Calculated properties

crystal & case & theory & remark & result \\
\hline
the gas-phase dissociation Cr(CO)4(PMe3)⁺ → Cr(CO)4⁺ + PMe3 & - & ωB97M-V//ωB97X-D3(BJ) & not checked against measurements; far from the other functionals; the double hybrid and the other functionals disagree; a ground state's spin is unsure & dissociation energy at 0 K 1.60 eV \\
borophosphosilicate glass (Si28B6P4O75, B:P:Si = 3:2:14) & reaction B-O + H2S → B-SH + H-O of one molecule with one B-O bond, at one 1.37 Å bond of the attacked BO3 unit, selected for low transition-state energy, the leaving O bridging 1 B and 1 Si at an angle of 127° & PBE0-D3(BJ) on r2SCAN+rVV10 geometries & not checked against measurements; the glass is a bond-switching model & energy of the molecule beside the bond before it reacts (relative to the free gas and the empty glass) -0.14 eV \\